DFT results

formula  symmetry  case  method  remark  l = 1 component of the spin population in the atom's PAW sphere [electrons]
α-quartz SiO2  P3_221  Te(O), charge +1, spin 1/2, about C1 symmetry, nucleus: O with 2 Si at 1.62 to 1.63 Å, 3.13 Å from the atom with the most spin  HSE06  -  0.013
α-Al2O3  R-3c  Zr(Al)–H(i) complex, charge +1, spin 1/2, about C1 symmetry, nucleus: O with 4 Al at 1.88 to 1.99 Å and 1 H at 2.15 Å, 2.15 Å from the atom with the most spin  HSE06  this charge is never the stable one  0.026
w-AlN  -  Hf(Al)–Zr(Al) complex, charge -1, spin 1/2, about Cs symmetry, nucleus: N with 3 Al at 1.87 to 1.88 Å, 1 Hf at 2.14 Å and 1 Zr at 2.67 Å, 2.67 Å from the atom with the most spin  HSE06  -  0.018
monoclinic HfO2  P2_1/c  Y(Hf)–Y(Hf) complex, charge -1, spin 1/2, about C1 symmetry, nucleus: O with 1 Hf at 2.09 Å and 2 Y at 2.26 to 2.33 Å, with the most spin  HSE06  a lower, rearranged state exists  0.656
monoclinic ZrO2  -  C(O)–Sc(Zr) complex, charge +1, spin 1, on the O site with 3 Zr at a mean 2.09 Å, about C1 symmetry, nucleus: O with 3 Zr at 2.04 to 2.13 Å, 2.74 Å from the atom with the most spin  HSE06  -  0.031